{"formula": "Li2FeF5", "sg": "#15", "xc": "r2SCAN+U", "vibrational free energy at 50 K [meV per atom]": 56, "vibrational free energy at 100 K [meV per atom]": 55, "vibrational free energy at 200 K [meV per atom]": 45, "vibrational free energy at 298 K [meV per atom]": 27, "vibrational free energy at 600 K [meV per atom]": -67, "vibrational free energy at 1000 K [meV per atom]": -248}
{"formula": "BiAsS3", "sg": "#62", "xc": "r2SCAN+rVV10", "vibrational free energy at 50 K [meV per atom]": 30, "vibrational free energy at 100 K [meV per atom]": 25, "vibrational free energy at 200 K [meV per atom]": 4, "vibrational free energy at 298 K [meV per atom]": -29, "vibrational free energy at 600 K [meV per atom]": -170, "vibrational free energy at 1000 K [meV per atom]": -417}
{"formula": "AgZnGaTe3", "sg": "#8", "xc": "r2SCAN+rVV10", "vibrational free energy at 50 K [meV per atom]": 21, "vibrational free energy at 100 K [meV per atom]": 13, "vibrational free energy at 200 K [meV per atom]": -15, "vibrational free energy at 298 K [meV per atom]": -55, "vibrational free energy at 600 K [meV per atom]": -221, "vibrational free energy at 1000 K [meV per atom]": -500}
{"formula": "Gd5As2O10I", "sg": "#12", "xc": "r²SCAN", "vibrational free energy at 50 K [meV per atom]": 53, "vibrational free energy at 100 K [meV per atom]": 51, "vibrational free energy at 200 K [meV per atom]": 37, "vibrational free energy at 298 K [meV per atom]": 16, "vibrational free energy at 600 K [meV per atom]": -90, "vibrational free energy at 1000 K [meV per atom]": -286}
{"formula": "CuTaO3F", "sg": "P-1", "xc": "r²SCAN", "vibrational free energy at 50 K [meV per atom]": 65, "vibrational free energy at 100 K [meV per atom]": 63, "vibrational free energy at 200 K [meV per atom]": 53, "vibrational free energy at 298 K [meV per atom]": 35, "vibrational free energy at 600 K [meV per atom]": -56, "vibrational free energy at 1000 K [meV per atom]": -232}
{"formula": "K2SnAs2S6", "sg": "#147", "xc": "r2SCAN+rVV10", "vibrational free energy at 50 K [meV per atom]": 34, "vibrational free energy at 100 K [meV per atom]": 29, "vibrational free energy at 200 K [meV per atom]": 10, "vibrational free energy at 298 K [meV per atom]": -20, "vibrational free energy at 600 K [meV per atom]": -155, "vibrational free energy at 1000 K [meV per atom]": -391}
{"formula": "D024 TiPt3", "xc": "r²SCAN", "vibrational free energy at 50 K [meV per atom]": 25, "vibrational free energy at 100 K [meV per atom]": 21, "vibrational free energy at 200 K [meV per atom]": -1, "vibrational free energy at 298 K [meV per atom]": -35, "vibrational free energy at 600 K [meV per atom]": -181, "vibrational free energy at 1000 K [meV per atom]": -434}
{"formula": "Sc5SiS4", "sg": "#87", "xc": "r²SCAN", "vibrational free energy at 50 K [meV per atom]": 43, "vibrational free energy at 100 K [meV per atom]": 41, "vibrational free energy at 200 K [meV per atom]": 29, "vibrational free energy at 298 K [meV per atom]": 7, "vibrational free energy at 600 K [meV per atom]": -100, "vibrational free energy at 1000 K [meV per atom]": -302}
{"formula": "Zn3MnFe8O16", "sg": "#115", "xc": "r2SCAN+U", "vibrational free energy at 50 K [meV per atom]": 65, "vibrational free energy at 100 K [meV per atom]": 64, "vibrational free energy at 200 K [meV per atom]": 56, "vibrational free energy at 298 K [meV per atom]": 41, "vibrational free energy at 600 K [meV per atom]": -42, "vibrational free energy at 1000 K [meV per atom]": -207}
{"formula": "TaMnCoGa", "sg": "#216", "xc": "r²SCAN", "vibrational free energy at 50 K [meV per atom]": 39, "vibrational free energy at 100 K [meV per atom]": 37, "vibrational free energy at 200 K [meV per atom]": 24, "vibrational free energy at 298 K [meV per atom]": 1, "vibrational free energy at 600 K [meV per atom]": -113, "vibrational free energy at 1000 K [meV per atom]": -322}
{"formula": "BiMgO3", "sg": "R3", "xc": "r²SCAN", "vibrational free energy at 50 K [meV per atom]": 58, "vibrational free energy at 100 K [meV per atom]": 57, "vibrational free energy at 200 K [meV per atom]": 47, "vibrational free energy at 298 K [meV per atom]": 28, "vibrational free energy at 600 K [meV per atom]": -65, "vibrational free energy at 1000 K [meV per atom]": -245}
{"formula": "K2NiVS4", "sg": "#70", "xc": "r2SCAN+rVV10", "vibrational free energy at 50 K [meV per atom]": 37, "vibrational free energy at 100 K [meV per atom]": 33, "vibrational free energy at 200 K [meV per atom]": 14, "vibrational free energy at 298 K [meV per atom]": -15, "vibrational free energy at 600 K [meV per atom]": -145, "vibrational free energy at 1000 K [meV per atom]": -376}
{"formula": "samarium oxyfluoride", "sg": "#62", "xc": "r²SCAN", "vibrational free energy at 50 K [meV per atom]": 51, "vibrational free energy at 100 K [meV per atom]": 48, "vibrational free energy at 200 K [meV per atom]": 36, "vibrational free energy at 298 K [meV per atom]": 14, "vibrational free energy at 600 K [meV per atom]": -90, "vibrational free energy at 1000 K [meV per atom]": -287}
{"formula": "MgFeCrO4", "sg": "#74", "xc": "r2SCAN+U", "vibrational free energy at 50 K [meV per atom]": 73, "vibrational free energy at 100 K [meV per atom]": 73, "vibrational free energy at 200 K [meV per atom]": 67, "vibrational free energy at 298 K [meV per atom]": 55, "vibrational free energy at 600 K [meV per atom]": -17, "vibrational free energy at 1000 K [meV per atom]": -167}
{"formula": "AgMnPdO4", "sg": "#74", "xc": "r2SCAN+U", "vibrational free energy at 50 K [meV per atom]": 63, "vibrational free energy at 100 K [meV per atom]": 61, "vibrational free energy at 200 K [meV per atom]": 51, "vibrational free energy at 298 K [meV per atom]": 33, "vibrational free energy at 600 K [meV per atom]": -57, "vibrational free energy at 1000 K [meV per atom]": -233}
{"formula": "zinc tungstate", "sg": "#13", "xc": "r²SCAN", "vibrational free energy at 50 K [meV per atom]": 70, "vibrational free energy at 100 K [meV per atom]": 69, "vibrational free energy at 200 K [meV per atom]": 59, "vibrational free energy at 298 K [meV per atom]": 43, "vibrational free energy at 600 K [meV per atom]": -43, "vibrational free energy at 1000 K [meV per atom]": -212}
{"formula": "VSn2", "sg": "Fddd", "xc": "r²SCAN", "vibrational free energy at 50 K [meV per atom]": 25, "vibrational free energy at 100 K [meV per atom]": 20, "vibrational free energy at 200 K [meV per atom]": -3, "vibrational free energy at 298 K [meV per atom]": -38, "vibrational free energy at 600 K [meV per atom]": -188, "vibrational free energy at 1000 K [meV per atom]": -446}
{"formula": "Ba2Fe2OS2F2", "sg": "#139", "xc": "r²SCAN", "vibrational free energy at 50 K [meV per atom]": 36, "vibrational free energy at 100 K [meV per atom]": 32, "vibrational free energy at 200 K [meV per atom]": 16, "vibrational free energy at 298 K [meV per atom]": -12, "vibrational free energy at 600 K [meV per atom]": -137, "vibrational free energy at 1000 K [meV per atom]": -363}
{"formula": "Cu2HfTe2Se", "sg": "C2/m", "xc": "r²SCAN", "vibrational free energy at 50 K [meV per atom]": 23, "vibrational free energy at 100 K [meV per atom]": 17, "vibrational free energy at 200 K [meV per atom]": -7, "vibrational free energy at 298 K [meV per atom]": -43, "vibrational free energy at 600 K [meV per atom]": -197, "vibrational free energy at 1000 K [meV per atom]": -461}
{"formula": "Ba2PtZrO6", "sg": "#225", "xc": "r²SCAN", "vibrational free energy at 50 K [meV per atom]": 58, "vibrational free energy at 100 K [meV per atom]": 56, "vibrational free energy at 200 K [meV per atom]": 44, "vibrational free energy at 298 K [meV per atom]": 25, "vibrational free energy at 600 K [meV per atom]": -73, "vibrational free energy at 1000 K [meV per atom]": -260}
{"formula": "ErMoO4Cl", "sg": "#12", "xc": "r²SCAN", "vibrational free energy at 50 K [meV per atom]": 62, "vibrational free energy at 100 K [meV per atom]": 59, "vibrational free energy at 200 K [meV per atom]": 46, "vibrational free energy at 298 K [meV per atom]": 24, "vibrational free energy at 600 K [meV per atom]": -80, "vibrational free energy at 1000 K [meV per atom]": -272}
{"formula": "Sc4Se5S", "sg": "#12", "xc": "r²SCAN", "vibrational free energy at 50 K [meV per atom]": 31, "vibrational free energy at 100 K [meV per atom]": 27, "vibrational free energy at 200 K [meV per atom]": 8, "vibrational free energy at 298 K [meV per atom]": -21, "vibrational free energy at 600 K [meV per atom]": -155, "vibrational free energy at 1000 K [meV per atom]": -391}
{"formula": "zirconium(IV) nitride", "sg": "#227", "xc": "r²SCAN", "vibrational free energy at 50 K [meV per atom]": 67, "vibrational free energy at 100 K [meV per atom]": 66, "vibrational free energy at 200 K [meV per atom]": 57, "vibrational free energy at 298 K [meV per atom]": 42, "vibrational free energy at 600 K [meV per atom]": -42, "vibrational free energy at 1000 K [meV per atom]": -209}
{"formula": "Ni3Mo2O8(TeO3)", "sg": "#12", "xc": "r2SCAN+U", "vibrational free energy at 50 K [meV per atom]": 70, "vibrational free energy at 100 K [meV per atom]": 69, "vibrational free energy at 200 K [meV per atom]": 60, "vibrational free energy at 298 K [meV per atom]": 44, "vibrational free energy at 600 K [meV per atom]": -40, "vibrational free energy at 1000 K [meV per atom]": -207}
{"formula": "Cu2O3", "sg": "Fdd2", "xc": "r²SCAN", "vibrational free energy at 50 K [meV per atom]": 73, "vibrational free energy at 100 K [meV per atom]": 71, "vibrational free energy at 200 K [meV per atom]": 64, "vibrational free energy at 298 K [meV per atom]": 50, "vibrational free energy at 600 K [meV per atom]": -28, "vibrational free energy at 1000 K [meV per atom]": -186}
{"formula": "Pu2Pd2In", "sg": "#127", "xc": "r²SCAN", "vibrational free energy at 50 K [meV per atom]": 14, "vibrational free energy at 100 K [meV per atom]": 6, "vibrational free energy at 200 K [meV per atom]": -27, "vibrational free energy at 298 K [meV per atom]": -72, "vibrational free energy at 600 K [meV per atom]": -254, "vibrational free energy at 1000 K [meV per atom]": -557}
{"formula": "Cu2Ga2Se3S", "sg": "#5", "xc": "r²SCAN", "vibrational free energy at 50 K [meV per atom]": 31, "vibrational free energy at 100 K [meV per atom]": 27, "vibrational free energy at 200 K [meV per atom]": 7, "vibrational free energy at 298 K [meV per atom]": -24, "vibrational free energy at 600 K [meV per atom]": -160, "vibrational free energy at 1000 K [meV per atom]": -401}
{"formula": "trippkeite copper(II) metaarsenite", "xc": "r²SCAN", "vibrational free energy at 50 K [meV per atom]": 63, "vibrational free energy at 100 K [meV per atom]": 60, "vibrational free energy at 200 K [meV per atom]": 48, "vibrational free energy at 298 K [meV per atom]": 27, "vibrational free energy at 600 K [meV per atom]": -71, "vibrational free energy at 1000 K [meV per atom]": -256}
{"formula": "molybdenum trioxide", "sg": "#176", "xc": "r²SCAN", "vibrational free energy at 50 K [meV per atom]": 76, "vibrational free energy at 100 K [meV per atom]": 74, "vibrational free energy at 200 K [meV per atom]": 64, "vibrational free energy at 298 K [meV per atom]": 47, "vibrational free energy at 600 K [meV per atom]": -39, "vibrational free energy at 1000 K [meV per atom]": -207}
{"formula": "Zr2Al4C5", "sg": "#166", "xc": "r²SCAN", "vibrational free energy at 50 K [meV per atom]": 81, "vibrational free energy at 100 K [meV per atom]": 80, "vibrational free energy at 200 K [meV per atom]": 75, "vibrational free energy at 298 K [meV per atom]": 63, "vibrational free energy at 600 K [meV per atom]": -5, "vibrational free energy at 1000 K [meV per atom]": -149}
{"formula": "erbium tantalate", "sg": "#15", "xc": "r²SCAN", "vibrational free energy at 50 K [meV per atom]": 68, "vibrational free energy at 100 K [meV per atom]": 66, "vibrational free energy at 200 K [meV per atom]": 56, "vibrational free energy at 298 K [meV per atom]": 39, "vibrational free energy at 600 K [meV per atom]": -49, "vibrational free energy at 1000 K [meV per atom]": -221}
{"formula": "HgNO2", "sg": "P21/c", "xc": "r2SCAN+rVV10", "vibrational free energy at 50 K [meV per atom]": 73, "vibrational free energy at 100 K [meV per atom]": 67, "vibrational free energy at 200 K [meV per atom]": 47, "vibrational free energy at 298 K [meV per atom]": 18, "vibrational free energy at 600 K [meV per atom]": -105, "vibrational free energy at 1000 K [meV per atom]": -321}